Simulation summary

DD-PBE0 on HSE06 geometries gives a missing nitrogen atom paired with interstitial hydrogen (V_N–H_i) in hexagonal boron nitride (experimental lattice parameters, q = +1, S = 1/2, approximately Cs symmetry) (remark: this charge is never the stable one) a combined contribution of all boron atoms to the net spin magnetisation of 0.74 electrons, a combined contribution of all hydrogen atoms to the net spin magnetisation of 0.13 electrons and a combined contribution of all nitrogen atoms to the net spin magnetisation of 0.13 electrons.

B3LYP-D4/C-PCM gives the second transition state in the aqueous cleavage of the Hf-N bond of Hf(OH)3-NH2 (a cluster model of the oxidised surface of a nitride of Hf) by HF (3 further explicit waters, etchant at 1 mol/L, a path on which the metal first binds the new group; at this point: Hf-N breaks) a Hf–N_LG distance (LG: leaving group) of 3.146 angstrom and a magnitude of the imaginary vibrational frequency of 102 cm⁻¹.

detailed balance with unit sticking on RPBE//rev-vdW-DF2 gives Al/Rh-terminated RhAl(110) with adsorbed HCN (remark: the same calculation in rev-vdW-DF2 missed its lab check on binding energies) a common logarithm of the desorption rate coefficient k_des in s⁻¹ at 200 °C of 11.3, a common logarithm of the desorption rate coefficient k_des in s⁻¹ at 300 °C of 12.2 and a common logarithm of the desorption rate coefficient k_des in s⁻¹ at 400 °C of 12.8.

r2SCAN meta-GGA predicts that O_i in amorphous InGaZnO4 with a low mass density of 5.53 g/cm³ (at a site where it rests at charge 0 as a peroxide ion, with O bonded to Zn at 1.89 Å, In at 2.10 Å, and O bonded to Ga at 1.88 Å, Zn at 2.13 Å) (remark: a learned potential made the glass; not checked against measurements, and a related check on crystals missed; the RPA puts such levels lower in energy; one site in one model; includes a lasting rearrangement of the glass) has a charge-state transition level (2-/0) under the CBM of 0.72 eV.

HSE06 on r2SCAN geometries gives an O atom (bonded to 2 In and 1 Ga at 1.83 to 2.11 Å) (the higher in coupling of 2 such) in a-InGaO (In:Ga = 3:1) (pristine, quenched model 2) (remark: such values missed their lab check; a learned potential made the glass) a ¹⁷O C_Q of 6.02 MHz.

r2SCAN meta-GGA predicts that a Zn atom (neighbours O at 1.85, 1.90 and 1.92 Å; nearest metal Zn at 2.72 Å; 1.73 Å from the defect) at an O vacancy (charge +2; the missing O was bonded to 2 In and 2 Zn; nearest metals Zn at 1.7 Å, In at 2.6 Å, Ga at 3.0 Å, Zn at 3.1 Å and Zn at 3.2 Å) in amorphous oxide with a metal composition of In:Ga:Zn = 1:1:2 (remark: not checked against measurements; a learned potential made the glass; includes a lasting rearrangement of the glass; without the cell's charged background, about 0.2 eV higher per unit of positive charge; with the core hole its sign may differ) has a Zn 1s binding energy shift without final-state effects, relative to the Zn average in the defect-free film of 1.12 eV and an initial-state zinc 1s core-electron binding energy minus that of the same atom without the defect of 1.03 eV.

B2GP-PLYP-D3(BJ)//ωB97X-D3(BJ) gives the gas-phase DI channel e⁻ + WCl2Br3 → 2e⁻ + WClBr3⁺ + Cl (remark: not checked against measurements) a thermochemical reaction threshold ΔE(0 K) of 10.51 eV.

r2SCAN+rVV10//rev-vdW-DF2 predicts that CH2NH adsorbed on Al/Ni-terminated NiAl(110) (remark: the same calculation in rev-vdW-DF2 missed its lab check on binding energies) has a free energy of adsorption with harmonic vibrational contributions at 200 °C and 10 Pa of -0.03 eV, a free energy of adsorption with harmonic vibrational contributions at 300 °C and 10 Pa of 0.25 eV and a free energy of adsorption with harmonic vibrational contributions at 400 °C and 10 Pa of 0.52 eV.

r2SCAN meta-GGA gives Pca2₁ Hf0.5Zr0.5O2 with 12.5% Ce on the cation sites (zero stress, one Hf14Zr14Ce4O64 special quasirandom structure (SQS)) (remark: not checked against measurements) an average ion-clamped dielectric constant ε∞ of 5.15.

r2SCAN with HSE06 band edges predicts that a manganese-on-hafnium substitution (Mn_Hf) in monoclinic hafnium oxide (remark: such peaks were too low in GaN; this method missed its lab check on levels) has a peak photon energy emitted if hole capture by the -2 charge state is radiative of 1.92 eV.

harmonic transition-state theory on optB88-vdW//rev-vdW-DF2 gives the surface reaction AlH(CH3)Br* → AlH(CH3)* + Br* on the Al-terminated γ-TiAl(110) surface (remark: the same calculation in rev-vdW-DF2 missed its lab check on barriers) a log10(kf/s⁻¹) at 200 °C of 11.1, a log10(kf/s⁻¹) at 300 °C of 11.4, a log10(kf/s⁻¹) at 400 °C of 11.6, a common logarithm of the rate constant of the back reaction in s⁻¹ per site, at 300 °C and unit coverages of 12.1 and a log10 of the reaction probability per gas-surface collision at 300 °C of 0.0.

PBEsol on r2SCAN geometries gives H interstitial at the (10-11) CTB in ruthenium (Ru) (space group P63/mmc) (remark: not checked against measurements) an E_seg at the most favorable fault site, negative for attraction to the fault of -0.063 eV.

transition-state theory on optB88-vdW//r2SCAN+rVV10 gives the reaction Si-H* + Si2H6 → Si-SiH3* + SiH4 on Si(110) slab with one H adsorbed on each Si atom of the top layer (surface cell area 1.25 nm², p = 10 Pa) (remark: r2SCAN+rVV10 missed its lab check on sticking probabilities) a lg(r_net / s⁻¹) per site, competing pathways excluded, T = 150 °C of -24.6, a lg(r_net / s⁻¹) per site, competing pathways excluded, T = 250 °C of -19.8, a lg(r_net / s⁻¹) per site, competing pathways excluded, T = 350 °C of -16.5 and a lg(r_net / s⁻¹) per site, competing pathways excluded, T = 450 °C of -14.0.

r2SCAN+rVV10 predicts that tricarbonyl(1,3-cyclohexadiene)ruthenium adsorbed on a full inhibitor layer of (dimethylamino)trimethylsilane (bound by SiMe3(NMe2) + H* → SiC3H9* + C2H7N; 2.8 per nm²), less one molecule per cell, on amorphous SiO2 surface bearing 4.1 OH groups per nm² (A = 1.45 nm² per cell) (remark: not checked against measurements; one patch of a glass that a learned potential made; the slab has a lower form) has a molecular adsorption energy (negative if bound) of -0.69 eV.

LC-ωPBE-D3(BJ)/SMD//B3LYP-D4 with no outer waters gives the aqueous-phase ligand substitution step [WO2F3(OH)]²⁻ + HF ⇄ [WO2F4]²⁻ + H2O (remark: not checked against measurements, and ωB97M-V/SMD's mean absolute error on binding constants is 8.1 log units) a logarithm of the equilibrium constant (log_10 K) at 25 °C of 8.4.

transition-state theory on rev-vdW-DF2//r2SCAN+rVV10 predicts that bis(cyclopentadienyl)dimethylhafnium adsorbed on clean C54-TiSi2(001) (surface cell area 1.57 nm², p = 10 Pa) (remark: not checked against measurements; a lower, reacted state exists; the slab has a lower form) has a log10 θeq of the intact molecule at 250 °C, neglecting reactions of -1.5.

r2SCAN (VASP) predicts that In on Ga's site at the intrinsic stacking fault on (111) in GaP (space group F-43m) (charge 0) (remark: not checked against measurements) has a ΔE_seg (site adjacent to the fault plane, nearest position, negative = segregation favored) of -0.043 eV and a change in the fault energy per 1% of sites (of the Ga sites, estimated for a dilute random solution) of -0.4 mJ/m².

HSE06 on r2SCAN geometries predicts that an extra Ga atom in organosilicate glass (SiCOH) with CH2 as a quarter of its bridges (charge +1, Fermi level at mid-gap, mean over cells' lowest sites) (remark: not checked against measurements; the glass is a bond-switching model) has a solution energy relative to a free gallium atom of -1.26 eV.

r2SCAN meta-GGA gives a fluorine-on-oxygen substitution (F_O) in tetragonal perovskite lead titanate (at the 1b Wyckoff position with 1 Ti nearest neighbours, average distance 1.76 Å) an unpaired-spin count for q = +1 of 0.0 and an unpaired-spin count for q = 0 of 1.

r2SCAN+rVV10//rev-vdW-DF2 predicts that the Si2H6* → SiH3SiH2* + H* step on the Si-terminated RhSi(011) slab (MnP prototype, axes b < a < c) (remark: the same calculation in rev-vdW-DF2 missed its lab check; no saddle, as the path falls straight to the products) has an activation energy along the proposed path, from the adsorbed reactant of 0.12 eV and a highest energy on the proposed pathway, relative to the vapor-phase reactant of -0.93 eV.

optB88-vdW//rev-vdW-DF2 gives the reaction W((CH3)3CN)(N(CH3)2)* → W((CH3)3CN)* + N(CH3)2* on Si-terminated tetragonal WSi2(112) (remark: this method puts whole depositions too far uphill) a ΔrE for separately adsorbed species of 0.00 eV.

rev-vdW-DF2 gives C2H4 adsorbed on Ir(211) (remark: this method missed its lab check on binding energies) a free energy of adsorption with harmonic vibrational contributions at 200 °C and 10 Pa of -0.80 eV, a free energy of adsorption with harmonic vibrational contributions at 300 °C and 10 Pa of -0.55 eV and a free energy of adsorption with harmonic vibrational contributions at 400 °C and 10 Pa of -0.31 eV.

HISS + one-dimensional multiphonon theory with HSE06 coupling predicts that a nitrogen-on-gallium antisite defect (N_Ga) in wurtzite gallium nitride (spin magnetic moments of 1 and 0 μB in charge states +3 and +2, respectively) (remark: the repulsion is overstated; such values missed their lab check badly, and real capture can be far faster) has a direct nonradiative multiphonon hole capture cross section at T = 300 K, initial charge state +2 of 1.2e-18 cm².

RPBE//rev-vdW-DF2 predicts that a (211) slab of copper dialuminide (CuAl2) (space group I4/mcm) (outer planes as cut: Al/Al/Al/Al at depths of 0.0/0.3/0.4/0.7 Å, axes: 6.0 × 6.0 × 4.9 Å) (remark: not checked against measurements) has a surface energy σ (at mid-range chemical potentials) of 0.93 J/m².